Computed values

Compound & System & Theory & Remark & Result \\
\hline
decomposition of chemisorbed or physisorbed CH$_3$O to surface-bound CH$_3$ and O on Al/Sc-terminated Al$_3$Sc(111) & - & harmonic transition-state theory on rev-vdW-DF2 & this method missed its lab check on barriers & log10(k$_1$/s⁻¹), forward step, T = 200 °C 4.1; log10(k$_1$/s⁻¹), forward step, T = 300 °C 5.9; log10(k$_1$/s⁻¹), forward step, T = 400 °C 7.1; lg(k$_{rev}$/s⁻¹) at 300 °C, site-normalised, unit coverages -6.2 \\
decomposition of chemisorbed or physisorbed SiF$_2$I to surface-bound SiF$_2$ and I on Co/Si-terminated CoSi(100) & - & harmonic transition-state theory on r²SCAN+rVV10//rev-vdW-DF2 & the same calculation in rev-vdW-DF2 missed its lab check on barriers; the slab's lower magnetic state isn't used & log10(k$_1$/s⁻¹), forward step, T = 200 °C 10.6; log10(k$_1$/s⁻¹), forward step, T = 300 °C 11.0; log10(k$_1$/s⁻¹), forward step, T = 400 °C 11.3; lg(k$_{rev}$/s⁻¹) at 300 °C, site-normalised, unit coverages 11.7 \\
the reaction SiCl2F* → SiCl2* + F* on Si-terminated Mo5Si3(110) & - & harmonic transition-state theory on optB88-vdW//rev-vdW-DF2 & the same calculation in rev-vdW-DF2 missed its lab check on barriers & log10(k$_1$/s⁻¹), forward step, T = 200 °C 6.7; log10(k$_1$/s⁻¹), forward step, T = 300 °C 7.8; log10(k$_1$/s⁻¹), forward step, T = 400 °C 8.6; lg(k$_{rev}$/s⁻¹) at 300 °C, site-normalised, unit coverages 7.2 \\
surface step cyclo[C(CH$_2$CH$_3$)CH$_2$CH$_2$CH$_2$CH$_2$]* → cyclo[C(CH$_2$CH$_3$)CH$_2$CH$_2$CH$_2$CH]* + H* on the Ru/Si-terminated CsCl-type RuSi(110) surface & - & harmonic transition-state theory on optB88-vdW//rev-vdW-DF2 & the same calculation in rev-vdW-DF2 missed its lab check on barriers & log10(k$_1$/s⁻¹), forward step, T = 200 °C 11.2; log10(k$_1$/s⁻¹), forward step, T = 300 °C 11.7; log10(k$_1$/s⁻¹), forward step, T = 400 °C 12.1; lg(k$_{rev}$/s⁻¹) at 300 °C, site-normalised, unit coverages 11.3 \\
*CH$_3$C(CH)OH → *CH$_3$C(C)OH + *H over Ir(211) & - & harmonic transition-state theory on optB88-vdW//rev-vdW-DF2 & the same calculation in rev-vdW-DF2 missed its lab check on barriers & log10(k$_1$/s⁻¹), forward step, T = 200 °C 5.0; log10(k$_1$/s⁻¹), forward step, T = 300 °C 6.3; log10(k$_1$/s⁻¹), forward step, T = 400 °C 7.3; lg(k$_{rev}$/s⁻¹) at 300 °C, site-normalised, unit coverages 3.6 \\
the reaction (CH3)2NNH2* → CH3N(CH2)NH2* + H* on Ru(0001) precovered with 1.9 (EtCp) per nm² & 1.59 nm² cell & harmonic transition-state theory on optB88-vdW//rev-vdW-DF2 & the same calculation in rev-vdW-DF2 missed its lab check on clean surfaces' barriers; may be too fast, as any rise to the separated fragments isn't counted & log10(k$_1$/s⁻¹), forward step, T = 200 °C 5.0; log10(k$_1$/s⁻¹), forward step, T = 300 °C 6.3; log10(k$_1$/s⁻¹), forward step, T = 400 °C 7.2 \\
*CH$_3$CH$_2$CHCH$_2$ → *CH$_3$CHCHCH$_2$ + *H over Rh(211) & - & harmonic transition-state theory on r²SCAN+rVV10//rev-vdW-DF2 & the same calculation in rev-vdW-DF2 missed its lab check on barriers; the slab's lower magnetic state isn't used & log10(k$_1$/s⁻¹), forward step, T = 200 °C 12.3; log10(k$_1$/s⁻¹), forward step, T = 300 °C 12.4; log10(k$_1$/s⁻¹), forward step, T = 400 °C 12.5; lg(k$_{rev}$/s⁻¹) at 300 °C, site-normalised, unit coverages 5.8; log₁₀ of the surface reaction probability per collision from the gas phase at 300 °C 0.0 \\
the reaction AlH(N(CH3)3)* → AlH* + N(CH3)3* on W(110) & - & harmonic transition-state theory on r²SCAN+rVV10//rev-vdW-DF2 & the same calculation in rev-vdW-DF2 missed its lab check on barriers & log10(k$_1$/s⁻¹), forward step, T = 200 °C 0.1; log10(k$_1$/s⁻¹), forward step, T = 300 °C 2.4; log10(k$_1$/s⁻¹), forward step, T = 400 °C 4.0; lg(k$_{rev}$/s⁻¹) at 300 °C, site-normalised, unit coverages 7.1 \\
the reaction SiHF3* → SiHF2* + F* on Si-terminated tetragonal WSi2(112) & - & harmonic transition-state theory on RPBE//rev-vdW-DF2 & - & log10(k$_1$/s⁻¹), forward step, T = 200 °C 0.6; log10(k$_1$/s⁻¹), forward step, T = 300 °C 2.5; log10(k$_1$/s⁻¹), forward step, T = 400 °C 3.8; lg(k$_{rev}$/s⁻¹) at 300 °C, site-normalised, unit coverages -4.6; log₁₀ of the surface reaction probability per collision from the gas phase at 300 °C -13.7 \\
the reaction AlH3Cl* → AlH3* + Cl* on Cu(111) & - & harmonic transition-state theory on r²SCAN+rVV10//rev-vdW-DF2 & the same calculation in rev-vdW-DF2 missed its lab check on barriers & log10(k$_1$/s⁻¹), forward step, T = 200 °C 7.1; log10(k$_1$/s⁻¹), forward step, T = 300 °C 8.1; log10(k$_1$/s⁻¹), forward step, T = 400 °C 8.9; lg(k$_{rev}$/s⁻¹) at 300 °C, site-normalised, unit coverages 11.1 \\
reaction MoCp(CO)2(NO)* → Mo(cyclo[CCHCHCHCH])(CO)2(NO)* + H* on Mo(111) & - & harmonic transition-state theory on r²SCAN+rVV10//rev-vdW-DF2 & the same calculation in rev-vdW-DF2 missed its lab check on barriers; the barrier may be too low, as DFT didn't follow the whole path; it probably has a faster way to split & log10(k$_1$/s⁻¹), forward step, T = 200 °C 3.6; log10(k$_1$/s⁻¹), forward step, T = 300 °C 5.4; log10(k$_1$/s⁻¹), forward step, T = 400 °C 6.7; lg(k$_{rev}$/s⁻¹) at 300 °C, site-normalised, unit coverages 8.9; log₁₀ of the surface reaction probability per collision from the gas phase at 300 °C 0.0 \\
decomposition of adsorbed Al(CH$_2$CHCH$_2$)(C$_2$H$_5$) to adsorbed Al(C$_2$H$_5$) and adsorbed CH$_2$CHCH$_2$ on Al/Co-terminated CoAl(110) & - & harmonic transition-state theory on rev-vdW-DF2 & this method missed its lab check on barriers & log10(k$_1$/s⁻¹), forward step, T = 200 °C 11.3; log10(k$_1$/s⁻¹), forward step, T = 300 °C 11.6; log10(k$_1$/s⁻¹), forward step, T = 400 °C 11.8; lg(k$_{rev}$/s⁻¹) at 300 °C, site-normalised, unit coverages 8.7 \\
the reaction Al(CH3CH(CH2)CH3)Cl2* → Al(CH3CH(CH2)CH3)Cl* + Cl* on Al-terminated Al3Ta(110) & - & harmonic transition-state theory on RPBE//rev-vdW-DF2 & - & log10(k$_1$/s⁻¹), forward step, T = 200 °C 9.2; log10(k$_1$/s⁻¹), forward step, T = 300 °C 9.9; log10(k$_1$/s⁻¹), forward step, T = 400 °C 10.4; lg(k$_{rev}$/s⁻¹) at 300 °C, site-normalised, unit coverages 11.6; log₁₀ of the surface reaction probability per collision from the gas phase at 300 °C -0.5 \\
surface reaction PF(ads) → F(ads) + P(ads) on Al-terminated RuAl(100) & - & harmonic transition-state theory on r²SCAN+rVV10//rev-vdW-DF2 & the same calculation in rev-vdW-DF2 missed its lab check on barriers; no saddle, as the path falls straight to the products & log10(k$_1$/s⁻¹), forward step, T = 200 °C 12.0; log10(k$_1$/s⁻¹), forward step, T = 300 °C 12.0; log10(k$_1$/s⁻¹), forward step, T = 400 °C 12.1; lg(k$_{rev}$/s⁻¹) at 300 °C, site-normalised, unit coverages -8.8 \\
the reaction NH2NH* → NH2* + NH* on Mo/N-terminated β-Mo2N(001) & - & harmonic transition-state theory on RPBE//rev-vdW-DF2 & - & log10(k$_1$/s⁻¹), forward step, T = 200 °C 8.2; log10(k$_1$/s⁻¹), forward step, T = 300 °C 9.1; log10(k$_1$/s⁻¹), forward step, T = 400 °C 9.8; lg(k$_{rev}$/s⁻¹) at 300 °C, site-normalised, unit coverages -7.6 \\
N$_2$H$_4$* → NH$_2$NH* + H* on the N-terminated ε-TaN(10-11) surface & - & harmonic transition-state theory on optB88-vdW//rev-vdW-DF2 & the same calculation in rev-vdW-DF2 missed its lab check on barriers & log10(k$_1$/s⁻¹), forward step, T = 200 °C 9.2; log10(k$_1$/s⁻¹), forward step, T = 300 °C 9.9; log10(k$_1$/s⁻¹), forward step, T = 400 °C 10.4; lg(k$_{rev}$/s⁻¹) at 300 °C, site-normalised, unit coverages -3.9; log₁₀ of the surface reaction probability per collision from the gas phase at 300 °C 0.0 \\